Calculated properties

We ran phonons at Γ and the response to a field (r²SCAN+rVV10) on InK2Sb2 (Pnma, #62) (temperature: 300, carriers: electrons, doping: 19) and found that its static permittivity entered in the AMSET transport calculation is 12.0 and its effective energy of the polar optical phonons is 12 meV.

We ran an independent-particle absorption spectrum (r²SCAN+rVV10, shifted to HSE06's gap) on AlKH2F2 (P4/mmm, #123) (gap: HSE06, wavelength: 589, thickness: 500) and found that its Abbe's number is 49.0.

When ScP3 (Im-3, #204) is calculated with r2SCAN, the net magnetic moment μ is 0.00 μB/atom.

When MoO3 (P2_1/c, #14) is calculated with r²SCAN+D4, the net magnetic moment μ is 0.00 μB/atom.

When KGe3NbO9 (P-6c2, #188) is calculated with r2SCAN, the net magnetic moment μ is 0.00 μB/atom.

When CsPd2H (Fd-3m) is calculated with PBEsol, the V/N is 17.9 Å³ per atom.

We ran a calculation of effective masses (r²SCAN on HSE06's structure, without spin-orbit coupling) on Ag3PS4 (Pmn2_1, #31) and found that its average hole effective mass is 0.97 m_0, its electron density-of-states effective mass is 0.24 m_0, its lightest principal electron mass is 0.24 m_0, its heaviest principal electron mass is 0.27 m_0, its energy separation to the next conduction band at the CBM is 1.10 eV and its density of states effective mass of holes mdh is 1.03 m_0.

We ran r2SCAN on NaZnNb3O9 (R-3) and found that its crystal density is 5.07 g/cm^3, its formation energy with respect to competing phases is 62 meV per atom and its cohesive energy (E_coh) is 6.01 eV atom⁻¹.

We ran Boltzmann equation in PET-MAD, on a structure that the potential relaxed and DFT didn't on YAB (YAl3B4O12) (R32, #155) (temperature: 300) and found that its mean lattice thermal conductivity κL at 300 K (BTE, machine learning potential) is 8.79 W/(m·K), its largest principal value of the lattice thermal conductivity tensor at 300 K (machine learning interatomic potential, phonon BTE) is 10.06 W/(m·K), its MLIP-BTE phonon thermal conductivity at 300 K, minimised over all directions is 8.15 W/(m·K), its κL anisotropy (max/min) at 300 K from the phonon BTE with an ML potential is 1.23, its average lattice thermal conductivity without isotope scattering at 300 K from the Boltzmann transport equation with a machine-learned interatomic potential is 8.84 W/(m·K) and its mean ratio of phonon linewidth to phonon frequency at 300 K from the Boltzmann equation with MLIP force constants is 1.2 %. When YAl3B4O12 (R32) is measured, the thermal conductivity is 11.591 W/(m K) (single crystal, along c).

We ran r²SCAN+rVV10 on orthorhombic BaCl2 (remark: without LO-TO splitting) and found that its highest optical phonon frequency at Γ is 211 cm⁻¹.

When NiGeSe (Pca2_1, #29) is calculated with r2SCAN, the net magnetic moment μ is 0.00 μB/atom.

When Zr2MgN3 (I4/mmm, #139) is calculated with r2SCAN, the crystal density is 5.94 g/cm^3, the cohesive energy (E_coh) is 6.30 eV atom⁻¹ and the density of states at the Fermi level is 0.17 per eV per atom.

When KNb2ReSe6 (P-6) is calculated with r²SCAN+rVV10, the calculated minimum direct energy gap is 1.16 eV.

When BeIrP (P2_13, #198) is calculated with r2SCAN, the formation enthalpy is -0.32 eV atom⁻¹.

We ran r²SCAN+U on rhombohedral FeBiO3 (R3c, #161) and found that its formation enthalpy is -1.53 eV atom⁻¹.

When NbO2Br (Ama2) is calculated with r²SCAN+D4, the crystal density is 4.84 g/cm^3 and the formation energy with respect to competing phases is -9 meV per atom.

When Pt3Pa2SrP3 (P-6m2, #187) (wavelength: 633, thickness: 10) is calculated with r2SCAN, the CIE 1976 a,b chroma is 6, the total solar absorptance of a smooth, flat surface is 54 %, the daylight transmission through a film of thickness 10 nm is 31 % and the photon-energy span of the hyperbolic band is 0.00 eV.

We ran r2SCAN on NbLi2SbO6 (P-1, #2) and found that its optical dielectric constant is 3.64, its frequency of the softest optical mode at the Brillouin-zone center is 38 cm⁻¹, its highest Γ-point phonon frequency including LO–TO splitting is 808 cm⁻¹, its lowest polar phonon frequency is 233 cm⁻¹ and its Δn(0) is 1.82.

We ran r²SCAN+rVV10 on InNa7S3 (P4/nmm, #129) and found that its crystal density is 2.41 g/cm^3, its formation energy with respect to competing phases is 28 meV per atom, its cohesive energy (E_coh) is 2.86 eV atom⁻¹ and its density of states at the Fermi level is 0.08 per eV per atom.

When CuI (P6_3/mmc, #194) is calculated with optB86b-vdW, the formation enthalpy is -0.03 eV atom⁻¹. Measurements on CuI (F-43m) find a formation enthalpy of -16.4 kcal/mol (298 K).

We ran the Bethe-Salpeter equation (on r²SCAN's bands) on matlockite (PbClF) (P4/nmm, #129) and found that its Bethe-Salpeter binding energy Eb of the first singlet exciton is 0.291 eV.

We ran HSE06, of the electrons alone, at long wavelengths on BiLaBa2O6 (C2/m, #12) and found that its birefringence Δn is 0.020 and its refractive index is 2.030.

When Ge2S3 (Cmcm, #63) is calculated with HSE06, the calculated electronic band gap is 2.35 eV.

When TlNa4Se (Cmcm, #63) is calculated with PBE, the formation enthalpy is -0.56 eV atom⁻¹.